First-principles data

Sr2Mg2HfScAu4 [C222] by optPBE-vdW -> DOS within ~0.2 eV of E_F 0.974 states/eV per atom
LuZnAsO [P4/nmm] by PBEsol (remark: doubtful) -> mean high-frequency relative permittivity 10.82, average lattice thermal conductivity at 300 K 4.483 W/m-K, in-plane (⊥ c) lattice thermal conductivity at 300 K 5.622 W/m-K, mean κ_lat of the monoisotopic crystal at T = 300 K 4.500 W/m-K, directionally averaged long-wavelength refractive index 3.289
V4Pt [C2/m] by r2SCAN -> ΔH_f -0.30 eV atom⁻¹
MoPt3Zn2 [P4/mmm] by HSE06 -> cell volume per atom 14.5 Å³/atom
wurtzite BeS [P63mc], at 3 GPa by r2SCAN -> lowest optical phonon frequency at Γ (imaginary shown as negative) 164.5 cm^-1, average lattice thermal conductivity at 300 K 149.9 W/m-K, in-plane (⊥ c) lattice thermal conductivity at 300 K 152.2 W/m-K, c-axis phonon thermal conductivity κ_ph at T = 300 K 145.5 W/m-K, mean κ_lat of the monoisotopic crystal at T = 300 K 162.0 W/m-K
Lu3RhNi2 [P4/mmm] by PBEsol -> lowest optical phonon frequency at Γ (imaginary shown as negative) 59.53 cm^-1
Ge2Sn [P4/nmm] by PBEsol -> ΔH_f 0.19 eV atom⁻¹
Sn2Mo2SSe7 [P3m1], on the lattice of Ti2Mo2SSe7 by r2SCAN -> computed band gap 0.00 eV
Sc3ZnAl2 [P4/mmm], +1.5% biaxial strain in the (110) plane by HSE06 -> cell volume per atom 19.5 Å³/atom
ordered AlSb0.25As0.75 [P21] by GFN1-xTB (tight binding) -> lowest optical phonon frequency at Γ (imaginary shown as negative) 36.70 cm^-1
Zr3AgZn2 [P4/mmm], +0.8% biaxial strain in the (001) plane by r2SCAN+rVV10 -> DOS within ~0.2 eV of E_F 0.628 states/eV per atom, strain energy per atom 0.678 meV atom⁻¹, average of the two in-plane principal stresses (tension taken as positive) 0.612 GPa
PbBrI [R-3m], +2% biaxial strain in the (0001) plane by r2SCAN+D3(BJ) (remark: without LO-TO splitting) -> highest Γ-point phonon frequency 128 cm^-1
NaAlP2Se3S3 [P1] by HSE06+D3 (remark: without LO-TO splitting) -> highest Γ-point phonon frequency 564 cm^-1
ZrPb2S5Se [P3m1] by LDA -> lowest optical phonon frequency at Γ (imaginary shown as negative) 19.47 cm^-1
BaLa2HfO6 [R3] by r2SCAN -> static k value 19.3
KSrRhF6 [P312] by r2SCAN+D3(BJ)-ATM -> cell volume per atom 16.4 Å³/atom